First-principles data

PBEsol predicts that Al<sub>2</sub>CoCu intermetallic [P4/mmm, No. 123] (+2.4% [110] uniaxial strain) has an atomic volume of 12.2 Å^3/atom. PBEsol predicts that RuPt intermetallic [P-6m2, No. 187] ((11-20) in-plane biaxial strain of -3%) has an atomic volume of 13.9 Å^3/atom.